Computed values

compound & space group & method & result \\
\hline
PtAsSe$_{4}$ & C2/m, monoclinic & r2SCAN+rVV10 & As-site V$_{zz}$ 4.42 ×10²¹ V/m²; η of the EFG at As 0.58; As NQCC (absolute value) 33.2 MHz; highest-frequency As NQR line 17.5 MHz \\
CaNiPdSi$_{2}$ & I-4m2, tetragonal & r2SCAN meta-GGA & Ca-site V$_{zz}$ -0.43 ×10²¹ V/m²; η of the EFG at Ca 0.00; Ca NQCC (absolute value) 0.424 MHz; highest-frequency Ca NQR line 0.091 MHz; Ni-site V$_{zz}$ -0.61 ×10²¹ V/m²; η of the EFG at Ni 0.00 \\
SrTi2Pt2 & I4/mmm & r2SCAN meta-GGA & Sr-site V$_{zz}$ 4.15 ×10²¹ V/m²; η of the EFG at Sr 0.00; Sr NQCC (absolute value) 30.6 MHz; highest-frequency Sr NQR line 5.10 MHz; Ti-site V$_{zz}$ 3.81 ×10²¹ V/m²; η of the EFG at Ti 0.00 \\
Sc$_{3}$PdPtIn$_{3}$ & P-6, hexagonal & r2SCAN meta-GGA & Sc-site V$_{zz}$ 3.32 ×10²¹ V/m²; η of the EFG at Sc 0.29; Sc NQCC (absolute value) 17.6 MHz; highest-frequency Sc NQR line 3.75 MHz; Pd-site V$_{zz}$ 10.4 ×10²¹ V/m²; η of the EFG at Pd 0.00 \\